Q: What does ωB97M-V//ωB97X-D3(BJ) give for the gas-phase dissociation Fe(CO)4(N2)⁻ (in loosely held pieces) → Fe(CO)4⁻ + N2 (remark: not checked against measurements; the double hybrid and the other functionals disagree)?
A: The dissociation energy D_0 is 0.06 eV.

Q: What does ωB97M-V//ωB97X-D3(BJ) give for the gas-phase dissociation InH3(AsH3)⁻ (rearranged) → InH3⁻ + AsH3 (remark: not checked against measurements)?
A: The dissociation energy D_0 is 0.34 eV.

Task: estimate the ωB97M-V//ωB97X-D3(BJ) result for the gas-phase dissociation MnCp(CO)2(N2)⁺ → MnCp(CO)(N2) + CO⁺ (remark: not checked against measurements; the double hybrid and the other functionals disagree; a ground state's spin is unsure).
Answer: dissociation energy D_0 8.87 eV

Q: What does ωB97M-V//ωB97X-D3(BJ) give for isolated Cr(OAc)₃⁺ dissociating to Cr(OAc)₂ and OAc⁺ in a rearranged form (remark: not checked against measurements)?
A: The dissociation energy D_0 is 2.24 eV.